When the reaction NH2N(CH3)2(g) → NH2* + N(CH3)2* (dissociative adsorption; NH2 goes to the Al rest atom and N(CH3)2 to the Al adatom) at an adatom and the nearest rest atom (bare Al and bare Al) on clean (0001) surface of AlN with aluminum adatoms in a 2×2 pattern (cell area 1.00 nm²) is calculated with r2SCAN+rVV10, the N-Al distance at the transition state (a bond that the reaction forms, shorter of two) is 2.00 Å, the N-Al distance at the transition state (a bond that the reaction forms, longer of two) is 2.03 Å, the N-N distance at the transition state (a bond that the reaction breaks) is 1.77 Å and the lower bound on the magnitude of the unstable-mode frequency at the transition state is 1015 cm⁻¹.